Computed values

In2PAs(11-20) surface (space group P3m1), 4.2 Å thick / HSE06@PBE / theoretical electronic band gap: 2.5 eV
K2BrI(110) surface (space group P4/mmm), 11.9 Å thick / WC / γ_surf: 0.2 J m-2